{"formula": "Cu₂YKSb₂", "sg": "P3̄m1, no. 164", "xc": "r2SCAN+rVV10", "PDOS(EF) of yttrium 4d orbitals per eV per atom of Y": 0.55, "PDOS(EF) of copper 3d orbitals per eV per atom of Cu": 0.044, "PDOS(EF) of antimony 5s orbitals per eV per atom of Sb": 0.009, "PDOS(EF) of antimony 5p orbitals per eV per atom of Sb": 0.16}
{"formula": "Mg3Pt2Ge3", "sg": "Cmcm", "xc": "DFT (r2SCAN)", "PDOS(EF) of platinum 5d orbitals per eV per atom of Pt": 0.22, "PDOS(EF) of germanium 4s orbitals per eV per atom of Ge": 0.037, "PDOS(EF) of germanium 4p orbitals per eV per atom of Ge": 0.42}